a free-standing (110) film of 3 cation layers cut from α-PbO2-type (Pbcn) SnO2, indexed on a 4.7 × 5.7 × 5.2 Å cell, bare / r²SCAN+rVV10 (remark: not checked against measurements) / surface stress f along the 5.23 Å cell axis (f > 0 for tension): -1.70 N/m / surface stress f⊥ (perpendicular to the 5.23 Å cell edge, positive for tension): -0.95 N/m / absolute shear surface stress along the 5.23 Å lattice vector: 0.00 N/m